r2SCAN on HSE06 geometries predicts that a substitutional Ni dopant (Ni$_\text{Si}$) in Si-I (q = +1, S = 1/2, approximately C_3v symmetry) (remark: sensitive to the k-mesh) has a spin population summed over all Ni atoms of 0.30 electrons and a spin population summed over all Si atoms of 0.70 electrons.